Computed values

## zincblende Sn0.5Si0.5, germanium-on-tin substitution, 1 of 16 replaced
PBEsol results
substitutional energy: -0.07 eV

## chalcopyrite CdSnP2 (110) in #122, slab thickness = 4.2 Å
HSE06@PBE results
electron affinity χ: 3.94 eV
experimental value: CdSnP2 (chalcopyrite, I-42d): electron affinity = 4.41 eV

## Y3TaO7 in #63
MACE-MPA-0+D3(BJ) (machine-learned potential) results
formation energy per atom: -3.63 eV/atom

## MgCdZn2O4 in Amm2, (010) surface, 3.9 Å film
r²SCAN results
γ_surf: 2.84 J m-2